DFT results

| Compound | Symmetry | Method | Shear modulus [GPa] | Modulus of elasticity in tension [GPa] | experiment |
|---|---|---|---|---|---|
| Zr<sub>30</sub>In<sub>5</sub>CBi<sub>18</sub> | No. 162 | DFT-r2SCAN | 55 | 138 | - |
| CsNaCa<sub>2</sub>Re<sub>2</sub>O<sub>10</sub> | No. 129 | DFT-PBEsol | 14 | 38 | - |
| Ag<sub>2</sub>MgI<sub>4</sub> | No. 82 | r2SCAN+rVV10 | 6 | 16 | - |
| HfAuIn | F-43m | DFT (LDA) | 60 | 158 | - |
| Ho<sub>2</sub>Cu<sub>3</sub>ScO<sub>6</sub> | No. 193 | DFT-r2SCAN | 41 | 111 | - |
| Cs<sub>3</sub>SnF<sub>5</sub> | No. 72 | DFT-r2SCAN | 8 | 19 | - |
| W | Pm-3n | DFT-r2SCAN | 145 | 377 | W (Im-3m): Young's modulus = 411 GPa (fiber); W (bcc, Im-3m): shear modulus = 160.6 GPa |
| La3NiInS7 | P63 | DFT-r2SCAN | 28 | 71 | - |
| Bi<sub>2</sub>CdO<sub>4</sub> | No. 12 | r2SCAN+D4 | 30 | 77 | - |
| monoclinic Rb₂UBr₆ | P2₁/c | r2SCAN+U | 3 | 7 | - |
| niobium digermanide | No. 70 | DFT-r2SCAN | 99 | 242 | - |
| Mo<sub>3</sub>IrPtB<sub>3</sub> | No. 160 | DFT-r2SCAN | 74 | 201 | - |